{"formula": "tetragonal CaPtAu2", "sg": "P4/mmm", "xc": "DFT (PBEsol)", "density of states within about 0.2 eV of the Fermi level [states/eV per atom]": 0.157, "mean Fermi velocity [10⁵ m/s]": 8.014, "shear modulus (Hill average) [GPa]": 46.03, "Young's modulus (Hill average) [GPa]": 123.4, "elastic constant C11 [GPa]": 183.4, "elastic constant C12 [GPa]": 92.51}